hexagonal boron nitride, complex formed by a B-site vacancy and a H interstitial (V_B–Hᵢ), at the measured lattice, charge 0, spin 1, about C2v symmetry, nucleus: B with 3 N at 1.44 to 1.45 Å, 3.7 Å from the atom with the most spin, mean of 2 alike by HSE06 hybrid DFT → e²qQ/h for ¹¹B 3.70 MHz, EFG asymmetry parameter η 0.03, integrated spin magnetization in the atom's Voronoi volume 0.008 electrons, l = 0 projected spin population in the atom's PAW sphere 0.002 electrons, integrated p spin density inside the atomic PAW sphere 0.006 electrons